DFT results

Within HSE06 (relaxed in HSE06), F on O's site in amorphous In-Zn oxide (In:Zn = 1:1) (at an O site originally bonded to Zn at 1.97 Å, In at 2.17 Å, In at 2.17 Å, In at 2.22 Å) (remark: a learned potential made the glass; not checked against measurements; one site in one model) is found to have a reaction energy for filling the oxygen vacancy with ½F2 (charge state +2 → +1, Fermi level at the CBM, negative if favorable) of -4.88 eV. amorphous gallium zinc oxide (5:1 Ga:Zn) with one O replaced by F (at the position of a host O atom formerly bound to Ga (1.84 Å), Ga (1.88 Å) and Ga (1.90 Å)) was studied in DD-PBE0 (remark: a learned potential made the glass; not checked against measurements; one site in one model), where its reaction energy for filling the oxygen vacancy with ½F2 (charge state 0 → +1, Fermi level at the CBM, negative if favorable) equals -3.51 eV and its reaction energy for filling the oxygen vacancy with ½F2 (charge state +2 → +1, Fermi level at the CBM, negative if favorable) equals -6.17 eV. Within r2SCAN, amorphous indium zinc oxide (1:5 In:Zn) with one O replaced by F (O site originally coordinated by four Zn atoms at 1.96, 1.99, 2.01 and 2.09 Å) (remark: a learned potential made the glass; not checked against measurements; one site in one model; includes a lasting rearrangement of the glass) is found to have a reaction energy for filling the oxygen vacancy with ½F2 (charge state 0 → +1, Fermi level at the CBM, negative if favorable) of -5.59 eV and a reaction energy for filling the oxygen vacancy with ½F2 (charge state +2 → +1, Fermi level at the CBM, negative if favorable) of -4.67 eV. Within HSE06 (relaxed in HSE06), amorphous gallium zinc oxide (2:1 Ga:Zn) with one O replaced by F (3-fold O site, pre-defect distances 1.84/1.88 Å to Ga and 1.96 Å to Zn) (remark: a learned potential made the glass; not checked against measurements; one site in one model; includes a lasting rearrangement of the glass) is found to have a reaction energy for filling the oxygen vacancy with ½F2 (charge state 0 → +1, Fermi level at the CBM, negative if favorable) of -4.20 eV and a reaction energy for filling the oxygen vacancy with ½F2 (charge state +2 → +1, Fermi level at the CBM, negative if favorable) of -5.46 eV.